At the DFT (r2SCAN) level, a Ga atom (bonded to 4 O; 2.83 Å from the defect) at an O vacancy (charge +2; the missing O was bonded to 2 Ga and 1 Zn; nearest metals Zn at 1.9 Å, Ga at 2.5 Å, Ga at 2.8 Å, Ga at 2.8 Å and Ga at 3.2 Å) in amorphous Ga-Zn mixed oxide with a molar Ga-to-Zn ratio of 2:1 (remark: such values missed their lab check; a learned potential made the glass) shows a ⁷¹Ga quadrupole coupling constant (C_Q) of -11.7 MHz and a quadrupolar asymmetry parameter η_Q of 0.62. According to HSE06 on r²SCAN geometries, a Ga atom (bonded to 4 O; 3.85 Å from the defect) at an O vacancy holding two H (charge 0; as two H on metals; the missing O was bonded to 3 Ga; nearest metals Ga at 2.0 Å, Ga at 2.1 Å, Ga at 2.5 Å, Ga at 3.4 Å and In at 3.5 Å) in amorphous In-Ga oxide (In:Ga = 1:5) (remark: such values missed their lab check; a learned potential made the glass; the sign means little, as η is near 1) has a ⁷¹Ga quadrupole coupling constant (C_Q) of -14.3 MHz. According to HSE06 on r²SCAN geometries, a Ga atom (bonded to 4 O at 1.87 to 1.93 Å) in amorphous-phase Ga2O3 (sample 6, generated by quenching, no defect introduced) (remark: such values missed their lab check; a learned potential made the glass) has a ⁷¹Ga quadrupole coupling constant (C_Q) of -22.6 MHz. According to DFT (r2SCAN), a Ga atom (bonded to 4 O; to 5 O without the defect; 2.25 Å from the defect) at an O vacancy (charge 0; the missing O was bonded to 3 Ga; nearest metals Ga at 1.6 Å, Ga at 1.7 Å, Ga at 2.3 Å, Ga at 3.2 Å and Ga at 3.3 Å) in amorphous Ga-Zn oxide (Ga:Zn = 5:1) (remark: such values missed their lab check; a learned potential made the glass; includes a lasting rearrangement of the glass) has a ⁷¹Ga quadrupole coupling constant (C_Q) of 28.7 MHz and a quadrupolar asymmetry parameter η_Q of 0.63. According to LAK on r²SCAN geometries, a Ga atom (bonded to 4 O; 3.24 Å from the defect) at interstitial H (charge +1; as a hydroxyl; nearest metals Ga at 2.4 Å, Ga at 2.4 Å, Ga at 2.7 Å, In at 3.1 Å and Ga at 3.1 Å) in a-InGaZnO (In:Ga:Zn = 1:4:1) (remark: such values missed their lab check; a learned potential made the glass) has a ⁷¹Ga quadrupole coupling constant (C_Q) of -10.9 MHz.